Simulation summary

orthorhombic V2N (Pnnm); PET-OMat-S (machine-learned potential); bulk modulus K: 247 GPa